Simulation summary

ZrNb₃Fe₄P₄ (Pm) by DFT-r2SCAN -> Zr–neighbour distance averaged over the 16 closest atoms 2.884 Å, Nb–neighbour distance averaged over the 16 closest atoms 2.864 Å
YbBO3 (R-3c), Si substituting for B, 1 in 8 by DFT-r2SCAN -> length of lattice vector a 4.933 Å, unit cell dimension c 15.97 Å, average distance from the dopant site to its 3 nearest neighbors 1.636 Å, volumetric strain based on volume per atom 0.400 %
Zr₆PtPd (I4/mmm), (100)-oriented surface, 11.7 Å thick by DFT-PBEsol -> work function Φ 3.86 eV
NiMo₃Al₂B₄ (Cm) by RPA@r²SCAN -> Ni₂AlB₂–Mo₂AlB₂ mixing energy (Cmmm endmembers as reference) 67.07 meV/atom
Li₂BaCaP₂ (P3̄m1), (112̄0)-oriented surface, 11.0 Å thick by DFT-r2SCAN -> E_vac − E_CBM 2.04 eV
Mn₂RhSe₄ (P1), neutral Mn-site vacancy (V_Mn) (6-fold site), supercell size: 35 atoms, reference: pure elements by DFT-PBEsol -> formation energy 0.32 eV
La₂Pt₃NiAl₄ (P4̄m2), neutral native Pt interstitial (Ptᵢ), 30-atom host supercell by DFT-PBEsol -> density of states N(E) averaged over approximately EF ± 0.4 eV 0.668 states/eV per atom
Sr₂Ni₂SnGe₃ (Cm) by SevenNet-0 (machine-learned potential) -> Debye characteristic temperature from elastic data 208.9 K